{"formula": "CrFeGa₂Rh₄", "sg": "P4/mmm", "case": "Pd at the Rh position, 1 in every 16 substituted", "xc": "GGA-PBEsol", "energy of substitution [eV]": 0.29}
{"formula": "InNa₃O₈P₂", "sg": "C2/m", "case": "neutral Na-site vacancy (6-fold site), cell size N_atoms = 42", "xc": "r²SCAN", "calculated max. energy gap near E_F [eV]": 4.294, "calculated energy gap between occupied and unoccupied states [eV]": 0.000}
{"formula": "IrO₈S₂", "sg": "C2/m", "xc": "AK13", "largest single-site spin moment (m_max) [μB]": 0.642}
{"formula": "Pb3SnSe3Te", "sg": "P4mm", "xc": "rVV10", "calculated energy gap between occupied and unoccupied states [eV]": 0.104}